Simulation summary

At the PBEsol ΔSCF on r2SCAN+rVV10 geometries level, a surface Ti atom (bonded to 5 O, and to O of the adsorbate; 1.5 Å below the adsorbate-free surface's top heavy atom) beside the adsorbed product of the step O-TiBr3* + H2O → O-TiBr2(OH)* + HBr (earlier: TiBr4 binds at O-H and loses Br as HBr) on OH-terminated anatase TiO₂(001) (4.7 terminal OH nm⁻²) (adsorbate coverage of 0.78 per nm²) (remark: its lab check passed, but had no case like this; the real surface's full reconstruction is left out; its calibration, in a metal, may not carry over; the product may have lower forms; less sure, as electrons probably drifted into a level that the hole pulls down; less sure for a transition metal in a compound) shows an EB(Ti 2p3/2) (adsorbate-free surface E_vac = 0, calibrated to one experimental line) of 463.09 eV.

At the RPBE ΔSCF on r2SCAN+rVV10 geometries level, a surface Ti atom (bonded to 8 Si, and to O and C of the adsorbate; level with the adsorbate-free surface's top heavy atom) beside reacted W(CO)6 (split into C6O5W (on Si and Ti) and O (on Si and Ti)) on bare C54-phase TiSi₂(001) (adsorbate coverage of 0.64 per nm²) (remark: its lab check passed, but had no case like this; the thin slab distorts; the surface is metastable, as it has a lower form; its calibration, in a metal, may not carry over; other products may be lower) shows a Ti 2p3/2 core-level binding energy relative to EF (calibrated against one experimental peak) of 454.03 eV.

According to r2SCAN ΔSCF on r2SCAN+rVV10 geometries, a surface Ti atom (bonded to 5 N, and to C of the adsorbate; 0.1 Å below the adsorbate-free surface's top heavy atom) beside the adsorbed product of the step CCTBA → CO* + C11H10Co2O5* (CCTBA dissociates at its Co-C bond) on clean TiN(100) surface (adsorbate coverage of 0.86 per nm²) (remark: its lab check passed, but had no case like this; its calibration, in a metal, may not carry over; the product may have lower forms) has a Ti 2p3/2 core-level binding energy relative to EF (calibrated against one experimental peak) of 454.63 eV.